Simulation summary

| formula | space group | case | method | remark | result |
|---|---|---|---|---|---|
| ZrTi₄N₅ | R3̄m | ε_biax = +1.6% in the (0001) plane, all other strains zero | DFT (LDA) | - | density of states within about 0.2 eV of the Fermi level 0.405 states/eV per atom; energy relative to the unstrained cell 10.22 meV/atom; mean in-plane stress, positive in tension 10.57 GPa |
| PtMoTe4 | P-6m2 | -1% biaxial strain in the (0001) plane | rev-vdW-DF2 | - | density of states within about 0.2 eV of the Fermi level 0.419 states/eV per atom; mean in-plane stress, positive in tension -0.642 GPa |
| Sn₂GeC | P4̄m2 | (001)-plane biaxial strain: +2% | rSCAN | doubtful | density of states within about 0.2 eV of the Fermi level 0.083 states/eV per atom |
| Ni7Au | Fm-3m | +3% shear strain between [110] and [001] | DFT-PBEsol | - | density of states within about 0.2 eV of the Fermi level 1.673 states/eV per atom; spin polarisation near the Fermi level -80.30 %; largest spin moment on one atom 0.702 μB; energy relative to the unstrained cell 4.041 meV/atom; shear stress 3.866 GPa |
| B11 ZrAg | P4/nmm | - | PBE+SOC | - | density of states within about 0.2 eV of the Fermi level 0.563 states/eV per atom; mean Fermi velocity 4.762 10⁵ m/s |
| W₃Nb₃PtAg | Pmmm | - | DFT-PBEsol | - | density of states within about 0.2 eV of the Fermi level 0.968 states/eV per atom; shear modulus (Hill average) 60.49 GPa; Young's modulus (Hill average) 167.5 GPa; Poisson's ratio (Hill average) 0.385; longitudinal speed of sound in a polycrystal 4.735 km/s; transverse speed of sound in a polycrystal 2.050 km/s |
| CSi₉ | I4̄m2 | - | PW91 | doubtful | density of states within about 0.2 eV of the Fermi level 0.032 states/eV per atom |
| HfTaSi2 | Cmmm | - | DFT-PBEsol | doubtful | density of states within about 0.2 eV of the Fermi level 0.496 states/eV per atom |